First-principles data

amorphous InGaZnO₄ (a-InGaZnO₄), In atom (bonded to 5 O; to 6 O without the defect; 2.41 Å from the defect) at an O vacancy holding one H (charge +1; as H on metal; the missing O was bonded to 2 In and 2 Zn; nearest metals Zn at 1.9 Å, In at 2.0 Å, In at 2.4 Å, Zn at 2.5 Å and Zn at 3.8 Å) by DFT (r2SCAN) (remark: not checked against measurements; a learned potential made the glass; without the cell's charged background, about 0.2 eV higher per unit of positive charge; with the core hole its sign may differ) → In 1s binding energy shift in the initial-state approximation, relative to the In mean in the pristine film -0.12 eV, initial-state ΔBE(In 1s) vs. the same atom without the defect 0.46 eV